According to r2SCAN ΔSCF, interstitial H next to interstitial H in monoclinic ZrO2 (space group P21/c) (charge 0, atom: Zr with 2 H at 2.06 to 2.11 Å and 7 O at 2.09 to 2.27 Å, 2.1 Å from the defect) (remark: such values missed their lab check, which had only other elements) has a Zr 3d binding energy shift with respect to the pristine bulk of -0.01 eV, a Zr 3d initial-state CLS vs. defect-free bulk of 0.05 eV and a final-state term of the Zr 3d CLS (referenced to the defect-free bulk) of -0.06 eV.
According to PBEsol ΔSCF on HSE06 geometries, a Zr atom (bonded to 6 O at 1.97 to 2.25 Å; 2.4 Å from the defect's centre; 1.1 Å into the orthorhombic Hf0.5Zr0.5O2 from the interface) at an O vacancy (charge +2; 0.3 Å into the orthorhombic Hf0.5Zr0.5O2 from the interface) in a stack of orthorhombic Hf0.5Zr0.5O2(100) on amorphous SiO2 (remark: atoms' shifts narrowly missed their lab check; one small model of the interface; the alloy is an ordered stand-in; includes a wider rearrangement of the stack; atoms move off their sites; the defect has rebonded away from its first site) has a core-level Zr 3d binding-energy shift (relative to the mean line inside the orthorhombic Hf0.5Zr0.5O2 without the defect) of 0.48 eV, an initial-state part of the Zr 3d shift (relative to the mean line inside the orthorhombic Hf0.5Zr0.5O2 without the defect) of 0.32 eV and a final-state contribution to the Zr 3d core-level shift relative to the average line inside defect-free orthorhombic Hf0.5Zr0.5O2 of 0.16 eV.
At the HSE06 ΔSCF on r2SCAN geometries level, the H_i-V_Hf associate in HZO (space group Pc) (polar orthorhombic phase, Hf and Zr in alternate (001) planes, charge -3, atom: Zr with 7 O at 1.94 to 2.28 Å, 3.4 Å from the defect) (remark: such values missed their lab check, which had only other elements) shows a Zr 3d binding energy shift with respect to the pristine bulk of -0.75 eV.